When a shorted capacitor of tetragonal (P4mm) BaTiO3 (001) on SrO-ended SrRuO3(001) and under SrO-ended SrMoO3(001) (17 cation planes thick, ending in TiO2, cubic perovskite SrRuO3 and cubic perovskite SrMoO3 strained to fit the film, abrupt single-domain model, polarized away from the top interface, reached by spontaneous reversal from the opposite polarity, planes counted from the interface that the polarization points away from) is calculated with r²SCAN+rVV10 (remark: not checked against measurements), the polar cation–anion off-centring along the film normal in cation layer 13 is 0.13 Å, the polar cation–anion off-centring along the film normal in cation layer 14 is 0.11 Å, the polar cation–anion off-centring along the film normal in cation layer 15 is 0.13 Å, the polar cation–anion off-centring along the film normal in cation layer 16 is 0.12 Å and the polar cation–anion off-centring along the film normal in cation layer 17 is 0.09 Å.
When an IrAl(001)/PbZr0.5Ti0.5O3(001)/IrAl(001) capacitor (P4mm film, Ir-terminated electrodes) under short-circuit boundary conditions (17 cation planes thick, ending in PbO, ordered alloy, CsCl-type IrAl strained to fit the film, abrupt single-domain model, planes counted from the interface that the polarization points away from) is calculated with r²SCAN+rVV10 (remark: not checked against measurements; the electrode is strained by up to 5.7%), the polar cation–anion off-centring along the film normal in cation layer 13 is 0.49 Å, the polar cation–anion off-centring along the film normal in cation layer 14 is 0.37 Å, the polar cation–anion off-centring along the film normal in cation layer 15 is 0.48 Å, the polar cation–anion off-centring along the film normal in cation layer 16 is 0.39 Å and the polar cation–anion off-centring along the film normal in cation layer 17 is 0.33 Å.